- Hg₄Mg₃S₅Se₂ (space group No. 160): r²SCAN+rVV10 mean electron effective mass 0.10 m_e
- Zn₃Cd₂S₂Se₃ (space group No. 44): LDA mean electron effective mass 0.08 m_e
- CaSrSi (space group No. 216): r2SCAN mean electron effective mass 0.53 m_e
- Al₄AsSb₃ (space group No. 38): LAK mean electron effective mass 0.18 m_e
- Pb4CdSnSe6 (space group P-3m1): r2SCAN (remark: doubtful) mean electron effective mass 0.15 m_e
- ZnMgCd₄Se₅Te (space group No. 8): r2SCAN mean electron effective mass 0.12 m_e
- Al₄GaN₅ (space group No. 71): r2SCAN mean electron effective mass 0.55 m_e
- half-Heusler PtHfGe: LDA mean electron effective mass 1.00 m_e
- Rb₂Cs₂OAt₂ (space group No. 139): PBEsol mean electron effective mass 0.28 m_e
- AlInNa₂SeS₃ (space group No. 1): r²SCAN+SOC mean electron effective mass 0.32 m_e
- W2MoS3Se3 (space group Cm): GFN1-xTB (tight binding) (remark: doubtful: it relaxed to a cell whose proportions differ from the given one's by over 8%) mean electron effective mass 0.77 m_e
- Mg₄KAs₃ (space group No. 123): AM05 mean electron effective mass 0.37 m_e
- InBP₂ (space group No. 26): MS1 mean electron effective mass 0.36 m_e
- WMoSrBaO₈ (space group No. 119): r2SCAN mean electron effective mass 1.29 m_e
- BaSiN₂ (space group No. 122): WC mean electron effective mass 0.70 m_e
- PNO₂F₆ (space group No. 65): r²SCAN+D3(BJ) (remark: doubtful) mean electron effective mass 5.74 m_e
- SnSi₅ (space group No. 156): HSE06 mean electron effective mass 0.28 m_e
- ZnMnIn₂F₆ (space group No. 225): r²SCAN+rVV10 mean electron effective mass 0.42 m_e
- Mg3HgS2SeTe (space group Cm): r2SCAN mean electron effective mass 0.19 m_e
- As₂SSe₂ (space group No. 166): rev-vdW-DF2 mean electron effective mass 0.12 m_e
- Cs₆OTe₂ (space group No. 225): N12 mean electron effective mass 0.29 m_e
- HfCs₂Cl₄Br₂ (space group No. 139): optB88-vdW (remark: doubtful) mean electron effective mass 1.73 m_e
- CdK₂SiO₄ (space group No. 82): r²SCAN+D3(BJ)-ATM mean electron effective mass 0.47 m_e
- ZnSiN2 (space group R-3m): mBEEF mean electron effective mass 0.43 m_e
- RbCdYBrCl5 (space group P1): LAK mean electron effective mass 0.65 m_e
- NaLu2NbO6 (space group R3): SOGGA (remark: doubtful) mean electron effective mass 2.80 m_e
- AlGaIn₂O₆ (space group No. 187): PBEsol+D3(BJ) mean electron effective mass 0.23 m_e
- RhBaSbO₆ (space group No. 149): mBJ (remark: doubtful) mean electron effective mass 3.64 m_e
- NiMgO₂ (space group No. 47): mBJ mean electron effective mass 1.49 m_e
- Sn₅SSe₃Te (space group No. 160): HSE06 mean electron effective mass 0.16 m_e
- LuKPo₂ (space group No. 194): PBEsol mean electron effective mass 0.42 m_e
- Sn₂MgS₃ (space group No. 139): LDA (VWN) mean electron effective mass 0.31 m_e